1. ordered InTe₀.₅Se₀.₅ [R3m]: PBE+D3(BJ) formation energy -0.36 eV per atom
2. Ag₂InScO₄ [P-3m1], +2% biaxial strain in (0001), no Poisson relaxation: DFT-PBEsol calculated smallest direct gap 1.445 eV
3. Hf₂Zr₂CN₃ [R3m], +1% [0001] uniaxial strain: DFT-PBEsol lattice constant a 3.211 Å, lattice constant c 31.89 Å, density 10.38 g/cm³, mean distance to the nearest neighbour 2.260 Å, shortest distance from Hf to its first shell of neighbours 2.233 Å, longest distance from Hf to its first shell of neighbours 2.312 Å
4. B2 CoHf [Pm-3m]: PW91 calculated band gap 0.00 eV
5. ordered CaMg₀.₅Hg₀.₅NI [Cmm2]: PBEsol+D3 formation energy -0.94 eV per atom
6. ordered NbAs₀.₅P₀.₅ [Pc], uniaxial strain ∥ [001]: +1.5%, transverse dimensions constant: DFT-PBEsol mean distance to the nearest neighbour 2.558 Å, shortest distance from P to its first shell of neighbours 2.551 Å, longest distance from P to its first shell of neighbours 2.592 Å
7. ordered AlSe₀.₅S₀.₅ [P-6m2]: DFT (LDA) (remark: doubtful: it includes the strain energy of another functional's geometry) formation energy -0.85 eV per atom
8. EuNi₄P₂ [P4₂/mnm]: PBE+U formation energy -0.63 eV per atom
9. VReS₄, atomically thin sheet: WC ionization energy 5.66 eV
10. TaVCrC [P-3m1]: PET-OMat-S (machine-learned potential) elastic constant C11 236.2 GPa, elastic constant C12 261.1 GPa, elastic constant C13 126.3 GPa, elastic constant C33 309.7 GPa, elastic constant C44 2.82 GPa
11. Ag₃Cu₅O₄ [C2]: PBEsol+U+D3(BJ) electron effective mass 1.32 electron masses
12. ordered AlP₀.₇₅As₀.₂₅ [Cm]: DFT-PBE calculated band gap 1.52 eV